lithium vanadium oxyfluoride (Li2VO2F) [P-3m1] / r²SCAN+U / volume per atom: 8.7 A^3/atom
Sc2BiO [P4/nmm] / Eliashberg theory (on r²SCAN's linear response, with PBEsol's spin-orbit correction) / Sommerfeld coefficient γ (r2SCAN, SOC-corrected where applicable): 5.84 mJ/(mol K²) / r2SCAN superconducting critical temperature from the anisotropic Eliashberg equations with any spin–orbit coupling (SOC) correction applied: 0.4 K / EPC constant λ: 0.41 / Tc (isotropic Migdal–Eliashberg): 0.4 K / λL (clean limit): 75 nm / intrinsic coherence length ξ0 (r²SCAN, SOC-corrected where applicable): 1013 nm
Zr5Si4 [P4_12_12] / r2SCAN / ΔEf: -0.95 eV atom⁻¹ [experiment: formation enthalpy -195.3 kcal/mol (298 K)]
copper antimony ditelluride (CuSbTe2) [P3m1] / r²SCAN+rVV10 / volume per atom: 28.0 A^3/atom
CdGa4ON4 [R3m] / r2SCAN / theoretical density: 6.44 g cm⁻³ / decomposition energy (negative if stable): 36 meV atom⁻¹ / E_coh: 4.16 eV atom⁻¹
ThZnSbN [P4/nmm], temperature: 300 / HSE06 / proportion of heat-carrying phonon scattering due to 4-phonon interactions at 300 K (Peierls-Boltzmann equation, HSE06 hybrid functional): 10.6 % / cutoff MFP giving half of the total lattice thermal conductivity at 300 K by the BTE with the HSE06 hybrid functional: 10.6 nm
NiGaO2 [P2_1/m] / r2SCAN / ΔEf: -1.45 eV atom⁻¹
TmGaSi [P-6m2] / r2SCAN / theoretical density: 7.88 g cm⁻³ / decomposition energy (negative if stable): 21 meV atom⁻¹ / DOS at the Fermi level: 0.19 per eV per atom
copper titanate (CuTiO3) [P-1] / HSEsol / volume per atom: 10.2 A^3/atom
Sn3WO6 [P-1] / Meep, on r²SCAN with the gap of HSE06 / extinction ratio of the wire-grid polarizer at 193 nm: 37.3 dB / TM transmittance of the wire grid at 193 nm: 27 %
CaSi2B2O8 [P-3], temperature: 300 / HSE06 / κL along the highest-κL direction (BTE, HSE06, 300 K): 15.75 W m-1 K-1 / directionally averaged lattice thermal conductivity κL of the isotopically pure crystal at 300 K from the HSE06 phonon BTE: 13.36 W m-1 K-1 / proportion of heat-carrying phonon scattering due to 4-phonon interactions at 300 K (Peierls-Boltzmann equation, HSE06 hybrid functional): 6.1 % / cutoff MFP giving half of the total lattice thermal conductivity at 300 K by the BTE with the HSE06 hybrid functional: 29.4 nm / lattice thermal conductivity κa at 300 K (Boltzmann transport, HSE06 hybrid functional): 15.75 W m-1 K-1 / κ_lat along the b axis at 300 K from the phonon Boltzmann equation in HSE06: 15.75 W m-1 K-1
Bi4Se5S [P21/m] / r²SCAN+rVV10 with the gap of HSE06, with independent particles / k (film, λ = 365 nm): 3.18 / 365 nm refractive index (RI) of the film: 4.10
Ta10Sb5As2Te [Pm] / r²SCAN+rVV10 / theoretical density: 12.33 g cm⁻³ / decomposition energy (negative if stable): 15 meV atom⁻¹ / E_coh: 6.21 eV atom⁻¹ / DOS at the Fermi level: 0.36 per eV per atom
MgNb2O4 [Pnnm], (100) surface / r²SCAN+rVV10 / IP: 2.72 eV
Fe4CoPd [P3m1] / r2SCAN / shear modulus: 79 GPa / Young modulus: 207 GPa
Sc3MgB8 [P6/mmm] / r2SCAN / decomposition energy (negative if stable): 4 meV atom⁻¹ / E_coh: 6.00 eV atom⁻¹ / DOS at the Fermi level: 0.21 per eV per atom